First-principles data

Formula; Symmetry; Case; Method; AMSET input high-frequency relative permittivity
AgScTe₂; C2/m; -; perturbation theory (r2SCAN); 10.6
ordered Sn₀.₅Ge₀.₅Te; R3m; temperature: 900, bands: hse06, carriers: electrons, doping: 19; perturbation theory (r2SCAN); 39.5
TlCuHfS₃; Pnma; -; perturbation theory (r2SCAN); 7.8
Zn₄SbTe₂I; I4̄2m; temperature: 900, bands: hse06, carriers: electrons, doping: 19; perturbation theory (r2SCAN); 7.8
Zn₂AuInSn₂Te₈; P4̄; temperature: 600, bands: hse06, carriers: electrons, doping: 19; perturbation theory (r2SCAN); 10.8
Ag3Sn2Ge3P6; I-43m; temperature: 600, bands: hse06, carriers: holes, doping: 19; perturbation theory (r2SCAN); 21.7
ordered TlSe₀.₅S₀.₅; Fmmm; temperature: 600, bands: hse06, carriers: holes, doping: 19; perturbation theory (r2SCAN); 9.5
Cs₃In₁₃As₁₀; R3m; temperature: 600, bands: hse06, carriers: holes, doping: 19; perturbation theory (r2SCAN); 13.4
Ba₄PdAs₂; Cc; -; perturbation theory (r2SCAN); 11.3
ordered MoTe₁.₅Se₀.₅; P6₃/mmc; temperature: 900, bands: hse06, carriers: electrons, doping: 19; perturbation theory (r2SCAN); 14.9
ordered ZnSb₁.₅As₀.₅; P2₁/c; temperature: 600, bands: hse06, carriers: holes, doping: 19; perturbation theory (r2SCAN); 14.2
Mg2HgTe3; P31; temperature: 900, bands: hse06, carriers: holes, doping: 19; perturbation theory (r2SCAN); 6.6
Na₂MgSi; F4̄3m; -; perturbation theory (r2SCAN); 14.4
copper(I) sulfate; Fddd; temperature: 600, bands: hse06, carriers: holes, doping: 19; perturbation theory (r2SCAN+U); 3.4
CaSc₂Se₄; P2/m; -; perturbation theory (r2SCAN); 6.9
Li₂SrZr₂N₄; R3̄m; temperature: 300, bands: hse06, carriers: electrons, doping: 19; perturbation theory (r2SCAN); 7.7
BaCuScTe₃; Cmcm; temperature: 600, bands: hse06, carriers: holes, doping: 19; perturbation theory (r2SCAN); 9.5
MgCdSb4; F222; temperature: 600, bands: hse06, carriers: holes, doping: 19; perturbation theory (r2SCAN); 15.6
CuAu₃Ga₂Al₂Te₈; P4̄; temperature: 900, bands: hse06, carriers: holes, doping: 19; perturbation theory (r2SCAN); 12.2
Au₂InGaTe₄; Pccm; -; perturbation theory (r2SCAN); 8.8
Cu₃Au₃Nb₂Se₈; R3m; temperature: 600, bands: hse06, carriers: holes, doping: 19; perturbation theory (r2SCAN); 7.4
La₃BiO₇; Cmcm; -; perturbation theory (r2SCAN); 4.6
PbSn₃Se₄; P2₁/m; temperature: 900, bands: hse06, carriers: electrons, doping: 19; perturbation theory (r2SCAN); 15.0
silicon monosulfide; Cmc2₁; -; perturbation theory (r2SCAN); 7.1